Simulation summary

Neutral fluorine at an interstitial site in HgMg$_2$S$_4$Zn in P3m1 (32-atom supercell) was studied in DFT-PBEsol (remark: doubtful: the moment doesn't fit the electron count, so bands are partly filled on this k-mesh), where its net spin magnetisation per cell equals 0.542 μ_B and its maximum site-projected spin moment equals 0.078 μ_B. Within DFT-r2SCAN, a neutral H interstitial in Pb2Bi2S3Po2 in P-3m1 (36-atom cell) (remark: doubtful: the cell's symmetry or starting geometry may have kept it from a lower structure) is found to have a net spin magnetisation per cell of 1 μ_B and a maximum site-projected spin moment of 0.604 μ_B. Within vdW-DF-C09, a substitutional germanium impurity at the phosphorus site (site 2 of 2) in LiO$_7$P$_2$Ti in P2$_1$ (site fraction 1/8) is found to have a net spin magnetisation per cell of 3 μ_B and a maximum site-projected spin moment of 0.811 μ_B. Within DFT-r2SCAN, a substitutional lithium impurity at the germanium site in Ge$_2$N$_2$O in Cm (site fraction 1/12) is found to have a net spin magnetisation per cell of 3 μ_B and a maximum site-projected spin moment of 0.689 μ_B. A substitutional germanium impurity at the aluminum site in AlKO$_4$Si in I$\bar{4}$ (site fraction 1/4) was studied in DFT-r2SCAN, where its net spin magnetisation per cell equals 1 μ_B and its maximum site-projected spin moment equals 0.281 μ_B. Within DFT-r2SCAN, Se substituting for Cl (next to 6 Cs) in Cs3Ag2Cl3Br2 in Fmmm (1 in 9) is found to have a net spin magnetisation per cell of 1 μ_B. Within DFT-r2SCAN, a neutral Cs vacancy in double perovskite Cs2NaSbCl6 in Fm-3m (30-atom cell) is found to have a net spin magnetisation per cell of 1 μ_B and a maximum site-projected spin moment of 0.095 μ_B. Within DFT-PBEsol, In substituting for V in LaVO4 in P21/c (12.5% In) is found to have a net spin magnetisation per cell of 2 μ_B and a maximum site-projected spin moment of 0.551 μ_B.